Computed values

Formula  Space group  System  Functional  Remark  Result
Mo2CoB2(1 0 0) surface  Immm  7.9 Å film  PBEsol  doubtful: the cells may differ in a second way, such as a distortion that only some of them made, so their differences needn't come from the stated change  vacuum work function 4.65 eV
Nb2TiVS2O6  Amm2  -  r2SCAN  -  ΔH_f -2.35 eV per atom
RbNbS3(0 1 0) surface  Cmc21  6.1 Å film  HSEsol  -  calculated bandgap energy 0.85 eV
W3Cr  Fm-3m  -  rMS-RPBEl  -  density of states N(E) averaged over approximately E_F ± 0.4 eV 0.543 states/eV per atom
Nb6WAl  Pm-3  neutral W vacancy, 32-atom cell, from the pure elements  MACE-MPA-0 (machine-learned potential)  -  ΔE_f 2.83 eV
Ca4RhAg3  R-3m  Pd at the Rh position, 1 in 4  BEEF-vdW  -  density of states N(E) averaged over approximately E_F ± 0.4 eV 0.526 states/eV per atom
ordered In0.75Ga0.25P0.75As0.25  Amm2  neutral P vacancy (next to 1 Ga and 3 In), 32-atom cell  HSE06  doubtful: a missing or small moment may come from starting with too little spin, or none  calculated widest band gap in the vicinity of the Fermi level 0.808 eV; total spin moment m_s of the cell 0.000 μ_B; highest spin magnetic moment among all atomic sites 0.000 μ_B
VPd2Au2(1 1 0) surface  I4/mmm  7.8 Å film  HSE06  -  vacuum work function 4.82 eV
FrAuSe(1 0 0) surface  Cmcm  3.6 Å film  r2SCAN  -  surface energy σ 0.19 J/m^2
Cd2ZnSeTe2  Cm  P at the Se position, 1 in 6  r²SCAN+D3(BJ)+SOC  doubtful: it includes the strain energy of another functional's geometry  ΔE_sub 1.83 eV
SrAu4ZnIn  -  (100) film, about 7 Å thick, with Cu for the outermost Au  PBEsol  doubtful  density of states N(E) averaged over approximately E_F ± 0.2 eV 0.352 states/eV per atom
Y4CSeS2  P2/m  P substituting for Se, 16.7% P  r²SCAN+SOC  -  density of states N(E) averaged over approximately E_F ± 0.4 eV 0.271 states/eV per atom
Sc2IrCrO8  Cmmm  -  MACE-MPA-0 (machine-learned potential)  -  Voigt–Reuss–Hill shear modulus 60.46 GPa; VRH-averaged elastic modulus E 161.3 GPa; Poisson's ratio (Hill) 0.334
Li2O  Fm-3m  Cd at the Li position, 3.85% Cd  r2SCAN  -  a 4.704 Å; volume change per atom 8.341 %
Ti2Mo3Si4  P21/c  -  r2SCAN  -  a 6.560 Å; cell parameter along the b axis 6.633 Å; unit-cell parameter c 6.420 Å; density 6.242 g/cm³; average nearest-neighbor distance 2.474 Å; lattice angle β of the conventional cell 109.2 °
Mg2Pd4AuBi(11-20) surface  R-3m  4.5 Å film  HSE12s  -  vacuum work function 4.17 eV
Mg2La3In4  C2/m  neutral La vacancy (site 2 of 2), 36-atom cell, from the pure elements  optPBE-vdW  doubtful: it includes the strain energy of another functional's geometry  ΔE_f 2.27 eV
TiTe2  P63mc  2D sheet, 1 layer  r²SCAN+D3(BJ)  -  density of states N(E) averaged over approximately E_F ± 0.2 eV 0.420 states/eV per atom
Fe2Co3Pt5  P4/mmm  -  PET-OMat-S (machine-learned potential)  -  Voigt–Reuss–Hill shear modulus 92.11 GPa; VRH-averaged elastic modulus E 233.5 GPa; elastic tensor component C11 343.7 GPa; elastic tensor component C12 42.26 GPa; elastic tensor component C13 122.1 GPa; elastic tensor component C33 247.7 GPa
Sc4In3N7  Imm2  neutral In on the Sc site (site 2 of 4), 28-atom cell  HSE06  -  calculated widest band gap in the vicinity of the Fermi level 2.353 eV; calculated highest occupied to lowest unoccupied eigenvalue gap 2.353 eV
Sr2Ag2TeSBr2  Imma  -  r2SCAN  -  electron effective mass m* 0.26 mₑ
Y3Ni2AuIn3(10-10) surface  P-62m  13.0 Å film  AM05  doubtful  density of states N(E) averaged over approximately E_F ± 0.2 eV 0.757 states/eV per atom
ZnAl4As4Se(11-20) surface  R3m  8.0 Å film  rSCAN  doubtful: it includes the strain energy of another functional's geometry  surface energy σ 0.75 J/m^2
PtSSe  P-3m1  2D sheet, 4 layers  r²SCAN+D3(BJ)  -  average nearest-neighbor distance 2.438 Å; thickness t measured between outermost atomic centres 17.99 Å; mean interlayer spacing ⟨d⟩ 5.131 Å
NbAsO5  P4/n  -  PBEsol  -  calculated widest band gap in the vicinity of the Fermi level 3.074 eV; calculated highest occupied to lowest unoccupied eigenvalue gap 3.074 eV
RuCuAl2(1 1 0) surface  Fm-3m  10.5 Å film  vdW-DF-C09  -  vacuum work function 4.67 eV
Cs4HF3  Pm-3m  neutral Cs vacancy (next to 6 F), 32-atom cell  AM05  doubtful: the run may have ended in a false, metastable or unconverged electronic or spin state  total spin moment m_s of the cell 0.037 μ_B; highest spin magnetic moment among all atomic sites 0.003 μ_B
Cu3AsS4  P-43m  -  HSE06  -  density of states N(E) averaged over approximately E_F ± 0.4 eV 0.139 states/eV per atom
FePSe  P21/c  Te at the P position, 1 in 12  WC  doubtful: it includes the strain energy of another functional's geometry  ΔE_sub 1.43 eV
Sr3Al2MoO9  P-3m1  N at the O position (next to 1 Al and 1 Mo), 3.7% N  r2SCAN  -  a 5.432 Å; unit-cell parameter c 6.678 Å; mean dopant–neighbour distance over the 2 closest atoms 1.887 Å; volume change per atom 0.421 %
K2BaTa3O9  P-3m1  neutral K vacancy, 30-atom cell, from the pure elements  LDA  doubtful: it includes the strain energy of another functional's geometry  ΔE_f 2.76 eV
Sc6HfZr  Pmm2  -  r²SCAN+rVV10  -  density of states N(E) averaged over approximately E_F ± 0.4 eV 1.446 states/eV per atom